DFT results

Task: estimate the HISS result for a substitutional Fe impurity at the Al site in w-aluminium nitride (total magnetic moment 5 μB for q = 0 and 4 μB for q = -1).
Answer: total mass-weighted distortion ΔQ (0/-1) 0.83 amu^½ Å and largest atomic displacement between the 0 and -1 charge states 0.11 Å

Q: What does LAK on r²SCAN geometries give for an H atom (neighbours Ga at 1.57 Å (which has 3 O), Zn at 1.93 Å (4 O); nearest O at 2.43 and 2.63 Å) at an O vacancy with one H 3.4 Å away (charge 0; as H on metal; the missing O was bonded to 1 Ga and 3 Zn; the metals nearest to the vacant site are Zn at 1.7 Å, Ga at 1.8 Å, Zn at 2.0 Å, In at 3.2 Å and Ga at 3.5 Å) in In-Ga-Zn oxide (amorphous, 3:2:1 metal atomic ratio) (remark: a learned potential made the glass; this form is never the stable one in HSE06)?
A: The s contribution to the local spin moment in the PAW sphere is 0.001 electrons.

Q: What does RPBE//r²SCAN+rVV10 give for the reaction Sn(NMe2)4 → Sn(NMe2)3* + NMe2* (dissociative adsorption) on bare α-quartz SiO2(0001), closed by siloxane bridges (1.44 nm² cell) (remark: r2SCAN+rVV10 missed its lab check on barriers; may be largely strain)?
A: The energy barrier measured from the adsorbed state is 4.01 eV, the ΔE_TS with reactants at infinite separation as reference is 4.70 eV and the max(E_j − E_i) over all states i and later states j of the reaction path is 4.70 eV.

Q: What does r2SCAN meta-GGA give for a Zr vacancy paired with an O vacancy in zircon (ZrSiO4) (charge 0, atom: O with 1 O at 1.49 Å, 1 Si at 1.71 Å and 1 Zr at 2.41 Å, 2.2 Å from the defect)?
A: The QTAIM atomic charge of O in the ground state is -0.84 e and the Δq_Bader(O) relative to the pristine bulk is 0.64 e.

Q: What does LAK on r²SCAN geometries give for an O atom (bonded to 2 Ga and 1 Zn; 2.68 Å from the defect) at an O vacancy holding two H (charge +2; as one H on metal and a hydroxyl; the missing O was bonded to 2 Ga and 2 Zn; nearest metals Zn at 1.5 Å, Ga at 1.9 Å, Zn at 2.2 Å, Ga at 2.3 Å and Ga at 3.3 Å) in amorphous In-Ga-Zn oxide (In:Ga:Zn = 1:3:2) (remark: such values missed their lab check; a learned potential made the glass)?
A: The C_Q (e²qQ/h) of ¹⁷O is 2.72 MHz.

Task: estimate the r2SCAN meta-GGA result for a substitutional C impurity at the B site in h-boron nitride (P63/mmc) (at the measured lattice, charge -1, atom: C with 3 N at 1.49 Å, part of the defect).
Answer: QTAIM atomic charge of C in the ground state 0.79 e

Task: estimate the r²SCAN with HSE06 band edges result for Pt on Mg's site in MgZn3Se4 (P-43m) (an ordered alloy) (remark: a charge may not be stable).
Answer: maximum stable charge state 2 e and lowest stable defect charge state -2 e

Q: What does RPBE//rev-vdW-DF2 give for Hf(MeCp)2 adsorbed on Hf/N-terminated HfN(100) (remark: the same calculation in rev-vdW-DF2 missed its lab check)?
A: The formation energy E_f with respect to solid hafnium and gaseous CH4 and H2 is 13.56 eV.

Task: estimate the r²SCAN-D4//ωB97X-D3(BJ) result for the gas-phase ion-pair formation e⁻ + CoH(iPr-amd) → Co(iPr-amd)⁺ + H⁻ + e⁻ (iPr-amd: N,N'-diisopropylacetamidinato) (remark: not checked against measurements).
Answer: thermodynamic threshold energy at 0 K 8.08 eV

Q: What does RPBE on r²SCAN geometries give for In diffusion by exchange with a vacancy in hexagonal niobium disilicide (P6222) (Si-site substitutional–vacancy pair, vacancy also on the Si site) (remark: not checked against measurements)?
A: The solute–vacancy binding enthalpy at 0 K (positive when the pair is bound) is 0.28 eV.

Q: What does rev-vdW-DF2 give for WSe2 (P63/mmc) (2H polytype, in tension along [0001], other stresses relaxed)?
A: The σ_true (tension, ε = 11.9%) is 1.53 GPa, the σ_true (tension, ε = 12.5%) is 1.51 GPa, the σ_true (tension, ε = 12.8%) is 1.48 GPa, the σ_true (tension, ε = 13.1%) is 1.46 GPa, the σ_true (tension, ε = 13.8%) is 1.43 GPa and the σ_true (tension, ε = 15%) is 1.42 GPa.

Task: estimate the harmonic transition-state theory on RPBE//rev-vdW-DF2 result for the N2H4* → 2 NH2* step on Mo(321) bearing an adlayer of 2.7 CH2CHCH2/nm² (surface cell area 1.11 nm²) (remark: the layer rearranges into a higher form than its reference, and a lower one may exist).
Answer: decadic logarithm of the forward rate coefficient in s⁻¹ at 200 °C 13.0, decadic logarithm of the forward rate coefficient in s⁻¹ at 300 °C 13.1 and decadic logarithm of the forward rate coefficient in s⁻¹ at 400 °C 13.1

Q: What does r²SCAN on HSE06 geometries give for C on O's site next to Ge on Ga's site in β-Ga2O3 (C2/m) (charge 0, spin 1/2, on the Ga site with 4 O at a mean 1.84 Å and the O site with 3 Ga at a mean 1.87 Å, about C1 symmetry, nucleus: O with 3 Ga at 1.85 to 1.94 Å, 2.75 Å from the atom with the most spin)?
A: The ¹⁷O quadrupolar coupling constant C_Q is 6.23 MHz and the integrated spin magnetization in the atom's Voronoi volume is 0.053 electrons.

Task: estimate the HSE06 on r²SCAN geometries result for an H atom (of a hydroxyl; nearest O at 0.985 and 1.76 Å; its O has Ga at 1.87 Å (which has 4 O), Zn at 2.10 Å (5 O)) at interstitial H (charge +1; as a hydroxyl; nearest metals Ga at 2.4 Å, Ga at 2.8 Å, Ga at 2.8 Å, Zn at 2.8 Å and Ga at 2.9 Å) in In-Ga-Zn oxide (amorphous, 1:2:1 metal atomic ratio) (remark: such values missed their lab check, which had only other elements; a learned potential made the glass; includes a lasting rearrangement of the glass).
Answer: nuclear quadrupole coupling constant C_Q of ²H 0.232 MHz and electric field gradient asymmetry parameter 0.05

Task: estimate the harmonic transition-state theory on optB88-vdW//rev-vdW-DF2 result for loss of SiH3 from adsorbed Si3H8, giving SiH3SiH2* and SiH3*, on Si-terminated NiSi2(111) already carrying 1.7 PF3 per nm² (surface cell area 1.15 nm²) (remark: the same calculation in rev-vdW-DF2 missed its lab check on clean surfaces' barriers; any barrier to entering the layer is left out; only an estimate, as no saddle converged).
Answer: log10 of the unblocked reaction probability per gas-surface encounter at 300 °C (no blocking by the layer) -6.3

Q: What does RPBE//r²SCAN+rVV10 give for the reaction NH3(g) → NH2* + H* (dissociative adsorption; NH2 goes to the Ga atom and H to the N atom) at two bonded surface atoms (bare Ga and bare N) on clean GaN(10-10) with one Mg atom substituted at the nearest same-type surface site not bonded to the reaction site (1.32 nm² surface cell) (remark: not checked against measurements)?
A: The energy of reaction, from isolated reactants to product is -1.84 eV.